According to PET-OMat-S (machine-learned potential), the (110) surface of RuZnB4 (Pmm2) (4.9 Å film) has an E_surf of 0.49 J/m^2.
At the LDA level, the (11-20) surface of CdHg2S3 (P3m1) (4.2 Å film) (remark: doubtful: it includes the strain energy of another functional's geometry) shows an E_surf of 0.40 J/m^2.
According to PBE, the (010) face of arsenopyrite (iron arsenic sulfide) (8.4 Å slab) (remark: doubtful: it includes the strain energy of another functional's geometry) has an E_surf of 1.18 J/m^2.
According to PBE, the iron tetraboride(010) surface (Pnnm) (7.9 Å slab) (remark: doubtful) has an E_surf of 3.53 J/m^2.
At the optB88-vdW level, the L12 Ir₃Ta(111) surface (4.5 Å slab) (remark: doubtful: it includes the strain energy of another functional's geometry) shows an E_surf of 3.02 J/m^2.
At the PBE+D3 level, the AlGa₂PAs₂(100) surface (I-4m2) (7.9 Å slab) (remark: doubtful: it includes the strain energy of another functional's geometry) shows an E_surf of 0.86 J/m^2.
At the SevenNet-0 (machine-learned potential) level, the Zr₂HfCN₂(110) surface (I4mm) (4.6 Å slab) shows an E_surf of 1.25 J/m^2.
According to PBE, the AuPt(110) surface (P4/mmm) (8.0 Å slab) has an E_surf of 1.29 J/m^2.
According to LDA, the beta-germanium nitride(0001) surface (6.2 Å slab) (remark: doubtful: it includes the strain energy of another functional's geometry) has an E_surf of 2.26 J/m^2.
At the r2SCAN level, the CuAl₂(100) surface (C2/m) (13.4 Å slab) (remark: doubtful: it includes the strain energy of another functional's geometry) shows an E_surf of 0.95 J/m^2.
According to PET-OMAD-S (machine-learned potential), the HgCdSe₂(11-20) surface (P3m1) (6.5 Å slab) has an E_surf of 0.24 J/m^2.
At the PBE level, the VTiSi₄(001) surface (P2/c) (4.1 Å slab) shows an E_surf of 2.10 J/m^2.